Task: estimate the r²SCAN result for monoclinic NiFeAs$_{4}$ (No. 10).
Answer: net magnetic moment μ 0.0 μB/atom